Calculated properties

At the PET-OMAD-S (machine-learned potential) level, AuAg4 in R-3m (remark: without LO-TO splitting) shows an ω_max(Γ) of 172 1/cm.

At the hybrid DFT (HSE06) level, a neutral Zn vacancy (site 1 of 3) in MgCd2Zn3S6 in Cm (36-atom cell) shows a calculated widest gap in the density of states around EF of 2.517 eV, a calculated energy of the lowest unoccupied state relative to the highest occupied state of 0.000 eV, a net spin magnetisation per cell of 2 μB and a highest spin magnetic moment among all atomic sites of 0.335 μB.

According to hybrid DFT (HSE06), the (010) face of Ti2HfMg3N6 in C2/m (4.6-Å-thick slab) has a mean nearest-neighbour (NN) spacing of 2.022 Å, a distance between the top and bottom atomic planes of the slab of 3.116 Å and a min. internuclear distance of 1.919 Å.

According to hybrid DFT (HSE06), AgBC4P3N in R3m has a calculated bandgap of 4.27 eV.

According to vdW-DF3-opt2, a neutral Se-on-Sn antisite in a sheet of TaSn2Se6 (27-atom cell) has an electronic density of states near the Fermi level (within about 0.4 eV) of 0.301 states/eV per atom.

According to DFT (PBEsol), FeAs4 in C2/m has a formation energy of -0.15 eV/atom.

At the GAM level, a gallium substitutional on aluminum (Ga_Al) in a sheet of AlAsSiS (1/12 substitution) (remark: doubtful) shows an E_vac − E_CBM of 3.46 eV.

At the DFT (r2SCAN) level, the (100) face of Ti2HfSiO8 in Imm2 (9.6-Å-thick slab) shows a VBM depth below vacuum of 7.67 eV.